Sn2Si3Ge3 in P21, 2 + 2 superlattice by GGA-PBEsol → mean atomic volume 24.8 Å³ per atom
boron antimonide, freestanding sheet, two layers, turned 180°, Sb over a hollow by LDA → work function φ 4.88 eV
Bi₂Se₂Te, freestanding sheet, two layers, parallel, Se over Se by vdW-DF-cx → ionisation energy 5.78 eV
HfS2, sheet, two layers, parallel, S over S by PBE+D3(BJ) → interlayer binding energy of the bilayer 0.262 J/m²
platinum(IV) sulfide, freestanding sheet, two layers, parallel, S over S by GGA-PBE → electron affinity χ 4.70 eV
MoWSe₂S₂ in P3m1, 4 + 4 superlattice by optB86b-vdW (remark: doubtful: it includes the strain energy of another functional's geometry) → E_f -0.81 eV/atom
BiSnSbS₄, freestanding sheet by LDA (remark: doubtful) → ionisation energy 6.05 eV
WFe in P4/nmm, 2 + 2 superlattice by GGA-PBEsol (remark: not the ground state) → magnetic moment per atom 0.80 μB/atom
AgNaCl₂ in P4/nmm, 4 + 4 superlattice by GGA-PBE → electron band mass 0.46 m_e
PdZrSi₂ in Pmn2₁ by PET-OMAD-S (machine-learned potential) → E_f -0.74 eV/atom
Ni₂CuCoFe₄ in P4/mmm, 2 + 2 superlattice by GGA-PBEsol → calculated VBM–CBM gap 0.00 eV
HfSeTe, freestanding sheet, two layers, parallel, Te over Se by PBE+D3(BJ) → mean density of states in a window of roughly ±0.2 eV centred on EF 0.214 states/eV per atom, interlayer binding energy of the bilayer 0.287 J/m²
MoSe2, sheet by HSE06@PBE → electron affinity χ 3.34 eV
WMoSi₂C₄ in P3m1, 2 + 2 superlattice by MACE-MPA-0 (machine-learned potential) → mean atomic volume 11.6 Å³ per atom
SiGeS4 in Pccm, 1 + 1 superlattice by r2SCAN+D3(BJ) → mh* (harmonic average over directions) 1.760 m_e
ZnAl2S4, sheet, two layers, turned 180°, S over Al by LDA (remark: doubtful) → work function φ 3.44 eV